Simulation summary

[rev-vdW-DF2] Fe9Zn2Cd (Cmmm) (remark: doubtful: it includes the strain energy of another functional's geometry): formation energy = 0.14 eV per atom
[PET-OMAD-S (machine-learned potential)] CsGeH3 (R3m, rhombohedral): formation energy = -0.18 eV per atom
[PBEsol] SrClI (P4/nmm, tetragonal): formation energy = -2.27 eV per atom
[vdW-DF-C09] VMoN (P31m, trigonal) (remark: doubtful: it includes the strain energy of another functional's geometry): formation energy = -0.97 eV per atom